Calculated properties

Formula & Symmetry & Case & Method & Theoretical Eg (direct) [eV] \\
\hline
BeZnGe2As4(100) surface & No. 82 & 11.0 Å thick film & SOGGA & 0.829 \\